Computed values

Within r²SCAN, the (001) surface of ZrMoN [P4/nmm] is found to have a surface energy γ of 1.48 J/m^2.
Within r2SCAN+rVV10, a (001)-oriented surface of Ca2Co4Ge3P [P4mm, No. 99] is found to have a surface energy γ of 1.37 J/m^2.
The (01-12) surface of Zn2Fe3CrO8 [R-3m] was studied in r2SCAN+U, where its surface energy γ equals 1.36 J/m^2.
Within r²SCAN, the (11-23) surface of Cr3N2 [R-3c] is found to have a surface energy γ of 1.61 J/m^2.
A (10-10)-oriented surface of Zr5GaSn3 [P6_3/mcm, No. 193] was studied in r²SCAN, where its surface energy γ equals 1.45 J/m^2.
Within r²SCAN, the (10-11) surface of NaRh6As4 [P-6m2] is found to have a surface energy γ of 1.30 J/m^2.
Within r²SCAN, a (100)-oriented surface of BaY2S4 [Pnma, No. 62] is found to have a surface energy γ of 0.65 J/m^2.
Within r²SCAN, a (101)-oriented surface of orthorhombic perovskite strontium hafnium oxide [Pnma, No. 62] is found to have a surface energy γ of 1.33 J/m^2.
A (101)-oriented surface of CaPd2Si [Pnma, No. 62] was studied in r²SCAN, where its surface energy γ equals 1.11 J/m^2.
Within r²SCAN, a (011)-oriented surface of HfFe2Si2 [Pbcm, No. 57] is found to have a surface energy γ of 1.85 J/m^2.
Within r²SCAN, a (20-21)-oriented surface of NaSrAs [P-62m, No. 189] is found to have a surface energy γ of 0.71 J/m^2.
Within r²SCAN, a (01-12)-oriented surface of CuGePS [R3m, No. 160] is found to have a surface energy γ of 0.71 J/m^2.
Within r²SCAN, a (11-3)-oriented surface of Pt5B2 [C2/m, No. 12] is found to have a surface energy γ of 0.99 J/m^2.
Within r2SCAN+rVV10, a (100)-oriented surface of CuIn5Te8 [P-4, No. 81] is found to have a surface energy γ of 0.51 J/m^2.
Within r²SCAN, a (100)-oriented surface of Ag4(SO4)Te [P2_13, No. 198] is found to have a surface energy γ of 0.32 J/m^2.
Within r2SCAN+rVV10, the (011) surface of HoSeF [Pnma] is found to have a surface energy γ of 0.71 J/m^2.
Within r²SCAN, a (10-12)-oriented surface of Fe2Co3Ge [P-3m1, No. 164] is found to have a surface energy γ of 2.19 J/m^2.
The (3-2-12) surface of V6Mo [R-3] was studied in r²SCAN, where its surface energy γ equals 3.02 J/m^2.
A (10-1)-oriented surface of Hf5NbN6 [C2/m, No. 12] was studied in r²SCAN, where its surface energy γ equals 1.61 J/m^2.
A (10-12)-oriented surface of Sc10Ge3Sb3 [P-62m, No. 189] was studied in r²SCAN, where its surface energy γ equals 1.13 J/m^2.
A (131)-oriented surface of CCl2F2 (Freon 12) [Fdd2, No. 43] was studied in r2SCAN+rVV10, where its surface energy γ equals 0.09 J/m^2.
Within r²SCAN, the (121) surface of BeSiAsP [I212121] is found to have a surface energy γ of 1.14 J/m^2.
Within r2SCAN+U, a (001)-oriented surface of BaMo4O8(PO4)2 [I-42m, No. 121] is found to have a surface energy γ of 0.17 J/m^2.
Within r²SCAN, a (011)-oriented surface of UAl [Pmma, No. 51] is found to have a surface energy γ of 1.39 J/m^2.